{"compound": "gaseous dichlorodimethylsilane (SiMe2Cl2)", "system": "C atom (bonded to 3 H and Si; one of 2 alike), molecule in vacuo", "method": "all-electron r2SCAN ΔSCF on r2SCAN+rVV10 geometries", "C 1s chemical shift referenced to the carbon atom bonded to 4 H in the free CH4 molecule [eV]": -0.31}